DFT results

## dried amorphous SiO2, with strained, exposed Si and 1.4 free OH per nm², methylsilane adsorbed, 1.45 nm² cell
optB88-vdW//r2SCAN+rVV10 results
remark: not checked against measurements; one patch of a glass that a learned potential made; the slab has a lower form
energy of molecular adsorption, with negative values meaning bound: -0.55 eV